ωB97M-V/C-PCM//B3LYP-D4 run on reaction of HCl with Si(OH)₄ in water to give H₂O and SiCl(OH)₃, un-ionized molecules at 1 M in pure water, without explicit solvation (remark: checked against only a few measurements) finished: Gibbs energy of reaction at 25 °C = 15.2 kJ/mol
r²SCAN-D4/SMD//B3LYP-D4 run on the aqueous reaction H3PO4 + Y(OH)2(OYF(OH)(H2O))(H2O) → YF(OH)(OP(O)(OH)2)(H2O) + Y(OH)3(H2O), undissociated molecules at 1 mol/L in pure water, no explicit solvent (remark: checked against only a few measurements) finished: Gibbs energy of reaction at 25 °C = -30.5 kJ/mol
PBE0-D3(BJ)/SMD//B3LYP-D4 run on solution reaction HF + Si(OH)₃(OSiF(OH)₂) → SiF₂(OH)₂ + Si(OH)₄ (solvent: water), un-ionized molecules at 1 M in pure water, without explicit solvation (remark: checked against only a few measurements; the continuum hydrates HF too weakly) finished: Gibbs energy of reaction at 25 °C = -25.4 kJ/mol
ωB97M-V/C-PCM//B3LYP-D4 run on reaction of CH₃C(O)OOH with Si(OH)(SiH₃)₂(OSiH₃) in water to give CH₃COOH and Si(OH)(SiH₃)(OSiH₃)₂, un-ionized molecules at 1 M in pure water, without explicit solvation (remark: checked against only a few measurements) finished: Gibbs energy of reaction at 25 °C = -549.5 kJ/mol
r²SCAN-D4/SMD//B3LYP-D4 run on aqueous reaction Si(CH3)3(OSi(CH3)3) + H2O → Si(OH)(CH3)3 + Si(OH)(CH3)3, un-ionized molecules at 1 M in pure water, without explicit solvation (remark: checked against only a few measurements) finished: Gibbs energy of reaction at 25 °C = 4.2 kJ/mol
r²SCAN-D4/SMD//B3LYP-D4 run on reaction of CH₃C(O)OOH with Ge(OH)(GeH₃)₃ in water to give CH₃COOH and Ge(OH)(GeH₃)₂(OGeH₃), un-ionized molecules at 1 M in pure water, without explicit solvation (remark: checked against only a few measurements) finished: Gibbs energy of reaction at 25 °C = -351.0 kJ/mol
ωB97M-V/C-PCM//B3LYP-D4 run on reaction of H₂O₂ with GeH₂F(SiH₃) in water to give H₂O and GeHF(OH)(SiH₃), un-ionized molecules at 1 M in pure water, without explicit solvation (remark: checked against only a few measurements) finished: Gibbs energy of reaction at 25 °C = -372.7 kJ/mol
LC-ωPBE-D3(BJ)/SMD//B3LYP-D4 run on reaction of H₂O with SiCl(OSiH₃)₃ in water to give SiH₃(OH) and SiCl(OH)(OSiH₃)₂, un-ionized molecules at 1 M in pure water, without explicit solvation (remark: checked against only a few measurements) finished: Gibbs energy of reaction at 25 °C = 10.5 kJ/mol
PBE0-D3(BJ)/SMD//B3LYP-D4 run on reaction of H₂O₂ with SiH(OH)(GeH₃)₂ in water to give H₂O and SiH(OH)(GeH₃)(OGeH₃), un-ionized molecules at 1 M in pure water, without explicit solvation (remark: checked against only a few measurements) finished: Gibbs energy of reaction at 25 °C = -433.3 kJ/mol
DLPNO-CCSD(T)/CBS//B3LYP-D4 plus ωB97M-V/SMD solvation run on reaction of H₂O₂ with Ge(OH)₃(OGeH₃) in water to give Ge(OH)₃(OOH) and GeH₃(OH), un-ionized molecules at 1 M in pure water, without explicit solvation (remark: checked against only a few measurements) finished: Gibbs energy of reaction at 25 °C = 20.0 kJ/mol
LC-ωPBE-D3(BJ)/SMD//B3LYP-D4 run on the aqueous reaction HF + SiCl(OH)3 → HCl + SiF(OH)3, undissociated molecules at 1 mol/L in pure water, no explicit solvent (remark: checked against only a few measurements; the continuum hydrates HF too weakly) finished: Gibbs energy of reaction at 25 °C = -41.1 kJ/mol
ωB97M-V/SMD//B3LYP-D4 run on formation of Si(NH₂)₃(OP(O)(OH)₂) and SiH₃(NH₂) from Si(NH₂)₃(NHSiH₃) and H₃PO₄ in water, un-ionized molecules at 1 M in pure water, without explicit solvation (remark: checked against only a few measurements) finished: Gibbs energy of reaction at 25 °C = -74.6 kJ/mol, electronic energy of reaction = -85.0 kJ/mol